Computed values

formula; symmetry; case; theory; remark; result
MnPt2Al; Cmmm, No. 65; +3% biaxial strain in the (010) plane; r2SCAN meta-GGA; not the ground state; magnetic moment per atom 1.15 μB per atom
GaVSe4; P-1; -; PET-OMat-S (machine-learned potential); -; "transverse wave speed cT in a polycrystalline solid 2.011 km/s; θD from elastic constants 240.6 K"
Zr3Ni4Si3Ge; Imm2, No. 44; -2% biaxial strain in the (001) plane; v2-sregTM; -; computed energy band gap 0.00 eV
TiAg2Al; P4/mmm, No. 123; -; EAM (force field); doubtful: it relaxed to a cell whose proportions differ from the given one's by over 8%; "GH 27.27 GPa; Young's modulus E in the Hill approximation 75.13 GPa; second-order elastic constant C11 167.8 GPa; second-order elastic constant C12 66.27 GPa; second-order elastic constant C13 88.68 GPa; second-order elastic constant C33 110.1 GPa"
NbMo5N3; P3m1, No. 156; -; r2SCAN+SOC; -; cell volume per atom 12.2 Å^3/atom
K2Mg2SbBi; P4mm; -; HSE06 hybrid DFT; -; computed energy band gap 1.45 eV
Ti2Fe2Ir2SnAl; P-4m2, No. 115; -3% uniaxial strain along [110]; HSE06 hybrid DFT; doubtful; strain-induced change in total energy 12.30 meV per atom
BiSb3S3; R-3m; -1% biaxial strain in the (0001) plane; HSE06+D3(BJ); -; computed energy band gap 0.00 eV
Ag2PbMo2O8; R-3m, No. 166; -; DFT (PBEsol); doubtful; average electron effective mass 1.38 m₀
Zn2HgS2Te; I-4m2; -; PET-OMat-S (machine-learned potential); -; "second-order elastic constant C44 30.77 GPa; ν_VRH 0.312; aggregate compressional wave velocity VP 3.776 km/s; transverse wave speed cT in a polycrystalline solid 1.974 km/s; θD from elastic constants 223.7 K"
FePd; Pm-3m, No. 221; -; DFT (PBEsol); not the ground state; cell volume per atom 13.5 Å^3/atom
MgZn2InGaO6; Pm; -; mBJ; -; average electron effective mass 0.38 m₀
InGa3N3Sb; Cm, No. 8; +1.2% biaxial strain in the (001) plane; SevenNet-l3i5 (machine-learned potential); -; "strain-induced change in total energy 0.822 meV per atom; average in-plane stress (tensile positive) 0.562 GPa"
C38H40Cl6N6O2S2; P-1, No. 2; -; PET-OMAD-S+D3(BJ) (machine-learned potential); doubtful: the cell isn't fully relaxed; lowest q = 0 optical phonon frequency ν_opt (minus sign if imaginary) 34.79 cm⁻¹
Y2Co4Si3P; P4mm, No. 99; spins alternating (001) planes; DFT (PBEsol); -; "density ρ 6.288 g/cc; avg. NN distance rNN 2.379 Å"
YSc4N5; R-3m, No. 166; -1% uniaxial strain along [1-100]; MACE-MPA-0 (machine-learned potential); -; "strain-induced change in total energy 1.357 meV per atom; uniaxial stress σ (positive in tension) -3.570 GPa"
Hf3Pb2; P4/mbm, No. 127; -; r2SCAN meta-GGA; -; "electronic density of states near the Fermi level (within about 0.2 eV) 0.651 states/eV per atom; GH 51.09 GPa; Young's modulus E in the Hill approximation 132.9 GPa; second-order elastic constant C11 165.1 GPa; second-order elastic constant C12 94.58 GPa; second-order elastic constant C13 82.43 GPa"
Cu2AuAl; P4/mmm, No. 123; -; PET-OMAD-S (machine-learned potential); without LO-TO splitting; maximum zone-center phonon frequency (no LO-TO splitting) 286 cm⁻¹
TaW3S8; P-6m2, No. 187; on the lattice of TaW3Se8; r2SCAN+rVV10; -; "avg. NN distance rNN 2.459 Å; avg. NN distance at the S site (3 neighbors) 2.459 Å"
ZrRuFeGe; F-43m; -; MACE-MPA-0 (machine-learned potential); without LO-TO splitting; maximum zone-center phonon frequency (no LO-TO splitting) 210 cm⁻¹
Sc4Sb2PS; P4/mmm, No. 123; -; HSE06 hybrid DFT; -; "electronic density of states near the Fermi level (within about 0.2 eV) 0.229 states/eV per atom; GH 54.69 GPa; Young's modulus E in the Hill approximation 135.0 GPa; second-order elastic constant C11 194.3 GPa; second-order elastic constant C12 28.40 GPa; second-order elastic constant C13 30.82 GPa"
FePt3Ni12; P4/mmm, No. 123; -; EV93; -; "electronic density of states near the Fermi level (within about 0.4 eV) 1.212 states/eV per atom; DOS spin polarization near EF -60.11 %; maximum local spin moment 2.905 μB"
Cs2CeBr6; P-3m1; on the lattice of Cs2CeCl6; SG4; -; computed minimum vertical band gap 1.288 eV
TiNb3Co7Ag; R3m, No. 160; -; DFT (PBEsol); -; cell volume per atom 12.7 Å^3/atom